Compound, Symmetry, Case, Theory, Ionization potential (IP) [eV]
monoclinic LiBC2O6, #5, (0 0 1) facet, r²SCAN, 7.71
rhombohedral TiGeO3, #148, (0001) facet, r2SCAN+rVV10, 5.64
monoclinic LiMn6O12, #10, (1 0 -1) facet, r²SCAN, 6.12
cubic double perovskite barium bismuth oxide, -, (1 1 0) facet, r²SCAN, 5.00
BaSn2As2, P42mc, (100) surface, r2SCAN+rVV10, 2.96
triclinic SbBr2Cl9, #2, (-1 1 1) facet, r2SCAN+rVV10, 7.65
orthorhombic Ni4Nb2O9, #60, (1 0 0) facet, r2SCAN+U, 6.00
monoclinic GaTi2TaO8, #10, (0 0 1) facet, r²SCAN, 7.74